Simulation summary

LDA on r2SCAN+rVV10 geometries gives V_O at the 180° (010) domain wall in orthorhombic Pca2_1 Hf0.5Zr0.5O2 (with the tetragonal pattern reversed and the polar layers in register, which is locally Pbca, cations ordered in planes that alternate along c, at +1% biaxial strain across the polar axis, charge 0, defect at (0.25, 0.25, 0.25) of the non-polar parent's cell, 4-fold O site, one defect per 53 Å² of wall) (remark: not checked against measurements) an E_b to the domain wall (positive if attractive) of 0.011 eV and an absolute value of the defect energy difference between the two domains of 0.027 eV.
PBEsol on r2SCAN+rVV10 geometries predicts that La in place of Hf at the 180° domain wall on (010) in polar orthorhombic (Pca21) HfO2 (with the tetragonal pattern reversed and the polar layers in register, which is locally Pbca, charge -1, defect at (0, 0, 0) of the non-polar parent's cell, one defect per 53 Å² of wall) (remark: not checked against measurements; uncorrected for its images' field, which can attract the wall) has an E_b to the domain wall (positive if attractive) of 0.073 eV and an absolute value of the defect energy difference between the two domains of 0.000 eV.